Calculated properties

At the PBEsol level, Mo7RuN8 in P-3m1 shows a calculated band gap of 0.00 eV.